{"compound": "K₂CN₂ (potassium cyanamide)", "space_group": "C2/m", "method": "r2SCAN", "mean atomic volume [Å³ per atom]": 18}
{"compound": "Zr₂PtGa₂", "space_group": "C2/m", "method": "r2SCAN", "mean atomic volume [Å³ per atom]": 18}